DFT results

When LaNb3O9 (C2/m) is calculated with r2SCAN, the r2SCAN electronic dielectric constant is 5.42.
When BaZn2O3 (Cmc21) is calculated with r2SCAN, the r2SCAN electronic dielectric constant is 3.99.
When LaRhO3 (Pnma) is calculated with r2SCAN, the r2SCAN electronic dielectric constant is 9.74.
We ran r2SCAN on Ra3Y4O9 (R32) and found that its r2SCAN electronic dielectric constant is 4.00.
We ran r2SCAN on Ba2La2Se5 (Cmce) and found that its r2SCAN electronic dielectric constant is 6.42.
When La4Ti2SnO12 (R-3) is calculated with r2SCAN, the r2SCAN electronic dielectric constant is 5.07.
When tetragonal AgGaS2 is calculated with r2SCAN, the r2SCAN electronic dielectric constant is 6.24. Measurements on it find an electronic permittivity of 5.7 (chalcopyrite).
We ran r2SCAN on Mg3V2O8 (Cmce) and found that its r2SCAN electronic dielectric constant is 3.56.